First-principles data

Formula, System, Functional, Remark, ²⁷Al Fermi contact coupling A_iso [MHz], Axial part b of the aluminum-27 hyperfine interaction (A∥ = A_iso + 2b) [MHz]
AlN, "gold replacing aluminum, charge +2, spin 1, about C3v symmetry, nucleus: Al with 4 N at 1.87 to 1.96 Å, 3.11 Å from the atom with the most spin, mean of 3 alike", PBEsol on HSE06 geometries, the isotropic part lacks core polarization, 1.52, 0.49